When α-Al2O3 (R-3c) is calculated with r2SCAN+U, the theoretical band gap is 7.14 eV. In experiments on it, the band gap is 9.0 eV (sapphire).
We ran HSE06 on ZnB2O4 (I-4) and found that its theoretical band gap is 7.05 eV.
When In2Ga3AlAs6 (P1) is calculated with HSE06, the theoretical band gap is 1.26 eV.
When FeCoNiGa (F-43m) is calculated with r2SCAN, the theoretical band gap is 0.00 eV.
When Pb2CdS2F2 (P42/nmc) is calculated with G0W0 with spin-orbit coupling, the theoretical band gap is 2.80 eV.
When NbO(AsO4) (P21/c) is calculated with r2SCAN, the theoretical band gap is 3.55 eV.
We ran HSE06 on Ac3AlO6 (P21/c) and found that its theoretical band gap is 5.27 eV.
We ran DD-r2SCANH with spin-orbit coupling on ZnBe4Se5 (I-4) and found that its theoretical band gap is 3.96 eV.
We ran HSE06 on InSn2Te2I (Cmcm) and found that its theoretical band gap is 0.20 eV.
We ran HSE06 on Rb2O2 (P-62m) and found that its theoretical band gap is 3.73 eV.
When trirutile ZnTa2O6 is calculated with DD-r2SCANH with spin-orbit coupling, the theoretical band gap is 5.12 eV. In experiments on ZnTa2O6 (Pbcn), the band gap is 4.36 eV.
We ran HSEsol on Rb13NaMgGe16 (P2_1/c) and found that its theoretical band gap is 1.98 eV.